{"compound": "Sc2Sr3O5Te", "space_group": "P4/mmm", "method": "DFT-PBEsol", "Voigt–Reuss–Hill shear modulus [GPa]": 47.41, "Hill Young's modulus EH [GPa]": 120.7, "elastic constant C11 [GPa]": 173.6, "elastic constant C12 [GPa]": 98.25, "elastic constant C13 [GPa]": 46.54}
{"compound": "CsCl-type TiBe", "method": "DFT-PBEsol", "Voigt–Reuss–Hill shear modulus [GPa]": 77.70, "Hill Young's modulus EH [GPa]": 194.6, "elastic constant C11 [GPa]": 185.1, "elastic constant C12 [GPa]": 103.5, "elastic constant C44 [GPa]": 119.4, "ν_VRH": 0.252}